First-principles data

DFT (r2SCAN) run on NaSn₂(PO₄)₃ (R3̄c, #167) finished: mean atomic volume = 13.4 A^3/atom
r2SCAN+rVV10 run on C₁₅H₁₁IO₂S (P1̄, #2) finished: mean atomic volume = 10.9 A^3/atom
DFT (r2SCAN) run on Ba₂Sc₂O₅ (C2/c, #15) finished: mean atomic volume = 17.6 A^3/atom
DFT (r2SCAN) run on Ni₃In₂Te₂ (R3̄m, #166) finished: mean atomic volume = 19.2 A^3/atom
DFT (r2SCAN) run on La₇Sb (Fm3̄m, #225) finished: mean atomic volume = 33.3 A^3/atom
DFT (r2SCAN) run on Pr₂Mn₂O₃Se₂ (I4/mmm, #139) finished: mean atomic volume = 17.7 A^3/atom
DFT (r2SCAN) run on Zn2(BO3)Br (R-3c) finished: mean atomic volume = 18.9 A^3/atom
DFT (r2SCAN) run on NbRhGe (P6̄m2, #187) finished: mean atomic volume = 15.3 A^3/atom